DFT results

Calculations on a 2D form of HfSnS2Se2 (Pm) (3 monolayers) with rev-vdW-DF2 (remark: doubtful) yield an E_vac − EF of 6.10 eV.
Calculations on a Ta2Nb2CN3(010) slab (C2/m) (slab thickness = 7.5 Å) with r²SCAN yield an E_vac − EF of 4.19 eV.
Calculations on the (10-10) surface of ZrTiN2 (R-3m) (3.6 Å film) with GGA-PBEsol yield an E_vac − EF of 3.20 eV.
With r²SCAN, we obtain for a Mn-for-Bi substitution (Mn_{Bi}) in a sheet of BiSbTe3 (1 of 4 replaced) (remark: doubtful) an E_vac − EF of 4.85 eV.
With GGA-PBE, we obtain for an alpha-ThSi2-type lanthanum disilicide(100) slab (slab thickness = 8.7 Å) an E_vac − EF of 3.44 eV.
Calculations on a 2D form of niobium(IV) oxide (P63/mmc) (2 monolayers) with GGA-PBE yield an E_vac − EF of 7.48 eV.
Calculations on the (110) surface of CaB6 (Pm-3m) (8.8 Å film) with HSE yield an E_vac − EF of 5.07 eV. Experiment gives CaB6 (Pm-3m) a work function of 2.86 eV (thermionic emission).
With r²SCAN, we obtain for the (010) surface plane of silver palladium oxide Ag2PdO2 (Immm) (slab thickness = 9.1 Å) an E_vac − EF of 4.95 eV.
With r²SCAN, we obtain for an ordered W0.5Mo0.5(100) slab (C2/m) (slab thickness = 4.4 Å) an E_vac − EF of 4.51 eV.
With revPBE, we obtain for the (111) surface plane of AuSn2 intermetallic (Fm-3m) (slab thickness = 3.9 Å) an E_vac − EF of 4.03 eV.
With GGA-PBE, we obtain for a Ta3Ge2Si4(001) slab (C222) (slab thickness = 20.0 Å) an E_vac − EF of 4.27 eV.
Calculations on Sb substituting for S in a sheet of TiSSe (1 in 12) with GGA-PBEsol (remark: doubtful) yield an E_vac − EF of 5.46 eV.
With r²SCAN, we obtain for a (11-20)-oriented film of hafnium diboride (approximately 8 Å thick, with Lu on the outermost Hf sites) an E_vac − EF of 3.26 eV.
Calculations on a (11-20)-oriented film of ThPb intermetallic (approximately 9 Å thick, with In on the outermost Pb sites) with r²SCAN yield an E_vac − EF of 3.17 eV.
With GGA-PBEsol, we obtain for the (111) surface plane of CoCu2 intermetallic (Fm-3m) (slab thickness = 12.8 Å) (remark: doubtful: the cells may differ in a second way, such as a distortion that only some of them made, so their differences needn't come from the stated change) an E_vac − EF of 3.82 eV.
Calculations on the (110) surface of B2 FeRh (Pm-3m) (10.6 Å film) with GGA-PBEsol yield an E_vac − EF of 4.89 eV.